HfTiNi2, (11-20) film, about 8 Å thick (on the ordered crystal's own axes)
functional: HSE06
workfunction: 3.84 eV

PdNi₂B(001) slab (space group Cmcm, No. 63), slab thickness = 10.0 Å
functional: r2SCAN
workfunction: 4.10 eV

FeIn2S4 (space group I-42m), (101) surface, 14.8 Å film
functional: PBEsol
workfunction: 5.01 eV

W2ReS3Se3 (space group Cm), sheet, 2 layers
functional: LDA
remark: doubtful
workfunction: 3.98 eV